Simulation summary

NiWO4 (001) surface (space group P2_1/c), 10.0 Å slab; TASK; ionization energy: 6.39 eV
Pt6Ag5 (space group C2/m); GGA-PBEsol; volume: 15.6 Å³/atom
PdNiF2 (space group R-3m); BLYP; net magnetic moment μ: 0.44 μB per atom
MnFe2Pt2Ni5 (space group C2/m), Mo substituting for Fe, 1 in 6; r²SCAN; DOS near EF (about ±0.4 eV): 0.711 states/eV per atom; DOS spin polarization near EF: -38.43 %; total magnetization of the cell: 37.32 μ_B; highest spin magnetic moment among all atomic sites: 3.669 μ_B
Au2Ag7InSn2 (space group P3m1), neutral Au vacancy (V_Au) (next to 6 Ag and 6 Au), vs. pure elements, 48 atoms/cell; r2SCAN+SOC (remark: doubtful: it includes the strain energy of another functional's geometry); formation energy: 0.72 eV
WO2 (110) surface (space group Fm-3m), 13.8 Å slab; HSE06; DOS near EF (about ±0.2 eV): 0.405 states/eV per atom
SrCaIr2Si2 (space group P4mm), Co-for-Ir substitution (Co_Ir), substituted fraction x = 1/8; r²SCAN; unit-cell edge length a: 4.068 Å; cell length c: 8.009 Å; average distance from the dopant site to its 4 nearest neighbors: 2.328 Å; relative change in volume per atom: -0.055 %
Sb2AsS2 (space group C2/m), Ni-for-Sb substitution (Ni_Sb) (3-fold site), substituted fraction x = 1/12; HSE06 (remark: doubtful: a hybrid seldom loses a moment, so this one has probably kept a false state from its start); computed energy gap between occupied and unoccupied states: 0.000 eV; total magnetization of the cell: 0.000 μ_B; highest spin magnetic moment among all atomic sites: 0.000 μ_B
Co2Fe3Ni3 (space group P4mm); r²SCAN; net magnetic moment μ: 1.76 μB per atom
La2Zn7Ga (space group P-4m2), neutral Zn vacancy (V_Zn) (site 3 of 5), vs. pure elements, 30 atoms/cell; HSE06 (remark: doubtful: it includes the strain energy of another functional's geometry); formation energy: 0.90 eV
CsPdTe (space group C2/m), (010) surface, 6.9 Å film; r²SCAN; surface energy γ: 0.57 J m⁻²
V6WMo (space group Amm2), Fe-for-Mo substitution (Fe_Mo), substituted fraction x = 1/4; r²SCAN; DOS near EF (about ±0.4 eV): 1.168 states/eV per atom